First-principles data

## Ti2Nb2Si3 (R-3m)
r2SCAN results
average DOS within approximately ±0.2 eV of the Fermi level: 0.453 states/eV per atom

## L21 FeCo₂Si, +3.6% shear deformation between [001] and [110]
PBEsol results
remark: doubtful: the average over energy may be far from the value at the Fermi level itself, and can even change the other way
average DOS within approximately ±0.2 eV of the Fermi level: 1.241 states/eV per atom

## Pd3In2Sn3 (R-3m)
r2SCAN+rVV10 results
average DOS within approximately ±0.2 eV of the Fermi level: 0.335 states/eV per atom

## Ag2Au6GaSb (C2)
r2SCAN results
average DOS within approximately ±0.2 eV of the Fermi level: 0.258 states/eV per atom

## 1T-WS₂ (P3̄m1)
rev-vdW-DF2 results
average DOS within approximately ±0.2 eV of the Fermi level: 0.405 states/eV per atom
avg. Fermi velocity vF: 4.368 10⁵ m/s
G_VRH: 36.78 GPa
Young's modulus (Voigt–Reuss–Hill average): 90.00 GPa
energy difference ΔE with respect to the trigonal prismatic 2H phase: 290.6 meV/atom
Poisson's ratio (Hill): 0.224
measured: WS2 (P63/mmc): Young's modulus 302.4 GPa (monolayer)

## PdFr₂F₅ (P4/mmm), biaxial ε∥ = +0.5%, (001) plane
MS-B86bl results
average DOS within approximately ±0.2 eV of the Fermi level: 0.071 states/eV per atom

## Ir₃Ag₃Co₂ (Amm2)
r2SCAN results
average DOS within approximately ±0.2 eV of the Fermi level: 0.718 states/eV per atom
electron spin polarization in an energy window around EF: -18.51 %
maximum local spin moment: 2.049 μB

## In₂PdRh (Fm3̄m)
vdW-DF-cx results
average DOS within approximately ±0.2 eV of the Fermi level: 0.527 states/eV per atom
avg. Fermi velocity vF: 6.619 10⁵ m/s